DFT results

crystal; symmetry; functional; result
tetragonal Zn3MgBa2Si4; No. 115; r²SCAN; "Zn–Si nearest-neighbor distance 2.55 Å; Mg–Si nearest-neighbor distance 2.68 Å; Ba–Si nearest-neighbor distance 3.39 Å"
monoclinic RuTa8Ti2; No. 12; r²SCAN; "Ta–Ru nearest-neighbor distance 2.75 Å; Ti–Ta nearest-neighbor distance 2.79 Å"